Computed values

* uncovered (111) face of In2O3 in its bixbyite form, surface In atom (bonded to 5 O, and to Cl of the adsorbate; 0.9 Å below the adsorbate-free surface's top heavy atom; one of 2 alike) beside reacted Cl2 (split into Cl (on O) and Cl (on In)), adsorbate coverage of 0.56 per nm²: HSE06 ΔSCF on r2SCAN+rVV10 geometries (remark: its lab check passed, but had no case like this; its calibration, in a metal, may not carry over; other products may be lower) In 3d5/2 core-level binding energy (CLBE, from the surface's pre-adsorption vacuum level, aligned to one measured peak) 449.62 eV